Simulation summary

According to B3LYP, cubic CsPbCl3 in Pm-3m has a G (polycrystalline average) of 9.17 GPa, a Young's modulus of a randomly oriented polycrystal of 24.0 GPa, a Poisson coefficient ν in the isotropic approximation of 0.308, a second-order elastic constant C11 of 46.0 GPa, a second-order elastic constant C12 of 8.2 GPa and a second-order elastic constant C13 of 8.2 GPa. Experiment gives it a shear modulus of 5.67 GPa (cubic perovskite, 323 K, Hill average of single-crystal constants, pulse ultrasonic elastic constants) and a Poisson's ratio of 0.373 (cubic perovskite, single crystal, 323 K, isotropic Hill average from single-crystal elastic constants, ultrasonic pulse).
At the PBE0 level, Se4Sn2Sr in Fdd2 (geometry from r2SCAN plus rVV10 nonlocal correlation) (remark: it relaxed far from the starting structure) shows a computed smallest valence-to-conduction band separation at the same k-point of 2.55 eV.
At the BLYP level, Er in P63/mmc (remark: 4f moments left out) shows a net spin moment of 0.00 μB per atom. Experimentally, it has a saturation moment per atom of 9.1 μB.
At the revPBE+D3 level, CeSn3 in Pm-3m shows a second-order elastic constant C33 of 108 GPa, a second-order elastic constant C44 of 50.8 GPa and a second-order elastic constant C66 of 50.8 GPa.